Calculated properties

* Co6NbTe4 (P4/mmm): r2SCAN density ρ 7.33 g/cm3, E_compound − E_competing phases 327 meV per atom, cohesive energy of the solid 3.87 eV/atom, electronic DOS g(EF) 0.51 per eV per atom
* La2YO3 (P-3m1): r2SCAN elastic shear modulus 72 GPa, elastic modulus 182 GPa
* Ba6MgPd2W3O18 (I4/mmm): r2SCAN elastic shear modulus 58 GPa, elastic modulus 151 GPa
* Rb2SrTaO3F3 (R3m): a fit to the RPA's screening (on r²SCAN's bands) inverse screening length μ 1.37 Å⁻¹
* Nb4MoTe4 (I4/m): r2SCAN density ρ 7.56 g/cm3, E_compound − E_competing phases 12 meV per atom, cohesive energy of the solid 4.95 eV/atom
* HfZr3O8 (I-42m): G0W0 with spin-orbit coupling theoretical bandgap 6.23 eV
* In23RuAs7Te24Se (Cm): r²SCAN+rVV10 density ρ 5.71 g/cm3, E_compound − E_competing phases 67 meV per atom, cohesive energy of the solid 3.07 eV/atom, electronic DOS g(EF) 0.00 per eV per atom
* Ac4FeAl3O12 (R-3m): r²SCAN+U V/N 11.8 Å³/atom
* perovskite potassium metatantalate: PBEsol elastic shear modulus 129 GPa, elastic modulus 319 GPa; vs measured: shear modulus = 124 GPa, Young's modulus = 316 GPa
* Ti3Te2 (I4/mmm): r²SCAN+rVV10 maximum on-site magnetic moment 0.94 μ_B, magnetization 0.00 T, Fermi-level spin polarization magnitude 0.00 %, min(E_non-FM) − EFM -46 meV per magnetic atom
* h-magnesium monoxide: r2SCAN EST (hole) 0.36 eV, hole polaron level depth (ε_pol − E_VBM) 1.39 eV
* SrLaHfTaO7 (Imma): HSE06 theoretical minimum direct energy gap 5.18 eV
* FeNi24Ga4Ge3 (Pm-3m): r2SCAN theoretical bandgap 0.00 eV
* Y10HfN12 (Cm): r2SCAN density ρ 6.28 g/cm3, E_compound − E_competing phases 63 meV per atom, cohesive energy of the solid 6.40 eV/atom
* UHf3C4 (Cmmm), (201) facet: RPBE energy of nitrogen adsorption with the revised Perdew–Burke–Ernzerhof (RPBE) functional -0.71 eV
* ZrTaN (P4/nmm): r2SCAN V/N 14.2 Å³/atom